Calculations on Cu2 O4 Y1 (space group C2/c, no. 15) with r2SCAN meta-GGA yield an a-axis length of 7.964 Å, a cell length b of 9.555 Å and a unit-cell edge length c of 5.633 Å.

Calculations on a neutral Ba self-interstitial in Ba1 Sr1 Te2 (space group R3̄m, no. 166) (pure-element reservoirs, 28-atom supercell) with r²SCAN+rVV10 (remark: doubtful) yield a defect formation energy of 2.54 eV.

With r2SCAN meta-GGA, we obtain for a two-dimensional crystal of S3 Sn2 Te1 (space group Pmc2₁, no. 26) (2-layer stack) a near-Fermi-level density of states (DOS, window half-width ≈ 0.2 eV) of 0.087 states/eV per atom.

With r2SCAN meta-GGA, we obtain for the (11-20) surface of RuCo5Ni (space group R3m) (3.8 Å film) a specific surface energy of 2.54 J/m².

Calculations on YZrCu2Ga2 (space group P-6m2) with PET-OMat-S (machine-learned potential) yield a volume of 18.1 Å³/atom.

Calculations on a neutral Sr vacancy in SrZn2AlSi (space group I4mm) (25-atom cell, from the pure elements) with MACE-MPA-0 (machine-learned potential) yield a defect formation energy of 2.85 eV.

Calculations on CsRbAu2S4 (space group P4/m) with r2SCAN meta-GGA yield an E_form of -0.72 eV per atom.

With r²SCAN+D3(BJ), we obtain for Cl substituting for Se (site 3 of 3) in Se6 Sn2 Zr1 (space group P3̄m1, no. 164) (1 of 24 replaced) a substitution energy of -0.66 eV.

With HSE06 hybrid DFT, we obtain for Al1 As4 B1 Ga4 Sb2 (space group Cm, no. 8) a volume of 23.0 Å³/atom.

With DFT (PBEsol), we obtain for a (10-10) film of Ca2Au6Sb (about 11 Å thick (on the ordered crystal's own axes), with Cu for the outermost Au) a work function of 3.56 eV.

With DFT (PBEsol), we obtain for a wolframite-type GaNbO₄(010) slab (11.1 Å thick film) a conduction band minimum below the vacuum level of 4.71 eV.

Calculations on neutral H at an interstitial site in Pb5 S1 Se3 Te1 (space group I4mm, no. 107) (pure-element reservoirs, 30-atom supercell) with r²SCAN+rVV10 yield a defect formation energy of 1.93 eV.

Calculations on Hf4Co7Ge6 (space group Im-3m) with MS0 yield a near-Fermi-level density of states (DOS, window half-width ≈ 0.4 eV) of 0.520 states/eV per atom.

With HSE06+D3, we obtain for a sheet of ZrOTe (space group P4/nmm) (2 layers) an energy of cleavage of 0.30 J/m².

Calculations on a Ga1 Ni1 Y1(010) slab (space group Pnma, no. 62) (8.5 Å thick film) with HSE12 yield a calculated E_gap of 0.00 eV.

Calculations on Ge2 Sb4 Se3 Te5 (space group R3m, no. 160) with HSE06 hybrid DFT yield a calculated largest eigenvalue gap in the neighborhood of the Fermi level of 0.386 eV and a calculated energy of the lowest unoccupied state relative to the highest occupied state of 0.386 eV.

With HSE06 hybrid DFT, we obtain for a neutral C vacancy defect (next to 3 Si and 1 Sn) in C2 Ge5 Si5 Sn2 (space group P1, no. 1) (pure-element reservoirs, 28-atom supercell) (remark: doubtful: it includes the strain energy of another functional's geometry) a defect formation energy of -1.08 eV.

With r²SCAN+D3(BJ), we obtain for C₁₄N₂H₆SeS (space group P1, no. 1) (remark: doubtful: two programs disagree under rVV10) an a-axis length of 3.837 Å, a cell length b of 5.881 Å and a unit-cell edge length c of 12.29 Å.

Calculations on a neutral Zr antisite on the Ge site in Ge1 P2 Zr4 (space group P2₁/m, no. 11) (pure-element reservoirs, 28-atom supercell) with PET-MAD-S 1.6 (machine-learned potential) yield a defect formation energy of 3.60 eV.

With HSE06 hybrid DFT, we obtain for Cd1 Cu2 S2 Se2 Si1 (space group C2, no. 5) a calculated largest eigenvalue gap in the neighborhood of the Fermi level of 1.903 eV and a calculated energy of the lowest unoccupied state relative to the highest occupied state of 1.903 eV.

With BEEF-vdW, we obtain for K substituting for Sr in O6 Ru1 Sr2 Zn1 (space group C2/m, no. 12) (1 of 8 replaced) (remark: doubtful: it includes the strain energy of another functional's geometry) a substitution energy of 3.90 eV.

With optB88-vdW, we obtain for Ir1 Mg3 Y3 Zn2 (space group P6̄2m, no. 189) (remark: doubtful: it includes the strain energy of another functional's geometry) an E_form of -0.40 eV per atom.

With r2SCAN meta-GGA, we obtain for In substituting for Ge in Ge2 O1 Sc4 (space group I4/mmm, no. 139) (1 of 10 replaced) a near-Fermi-level density of states (DOS, window half-width ≈ 0.4 eV) of 0.741 states/eV per atom.

With MS2, we obtain for Al2 In3 N6 Sc1 (space group P31m, no. 157) a volume of 13.5 Å³/atom.